First-principles data

crystal, space group, system, functional, ground-state q_Bader(N) [e], shift in the QTAIM atomic charge of N from its value in the defect-free crystal [e]
beta-trisilicon tetranitride, P63/m, "Ag(i), charge -1, atom: N with 3 Si at 1.72 to 1.83 Å, 4.3 Å from the defect", DFT-r2SCAN, -2.29, 0.02